At the WC level, LiAlS2 in R-3m shows a conduction-band effective mass of 0.50 mₑ. According to DFT (r2SCAN), K2NiF4-type Ca2GeO4 in #139 (+1.5% (100) biaxial strain) has a conduction-band effective mass of 0.42 mₑ. According to r²SCAN+D3(BJ), gamma-glycine (C2H5NO2) in #144 (at a pressure of 4 GPa) has a conduction-band effective mass of 2.00 mₑ. According to r²SCAN+D3(BJ)-ATM, orthorhombic C2H6IN in #61 has a conduction-band effective mass of 2.40 mₑ. According to DFT-LDA, triclinic C14H4S12 in #2 (+2.4% (010) biaxial strain) has a conduction-band effective mass of 2.44 mₑ. According to PBEsol+D3(BJ), BaBiPO6 in P312 has a conduction-band effective mass of 0.47 mₑ. According to DFT (PBEsol), CsBaTeF in P4/nmm has a conduction-band effective mass of 0.94 mₑ. According to r²SCAN+rVV10+SOC, Na3NbSe2Te2 in Fmm2 has a conduction-band effective mass of 1.00 mₑ.